[LAK] demicheleite-(I) (bismuth sulfoiodide) (space group No. 62), S(i)^{×}, 24-atom cell, from the pure elements (remark: doubtful: it includes the strain energy of another functional's geometry): formation energy E_f = 1.75 eV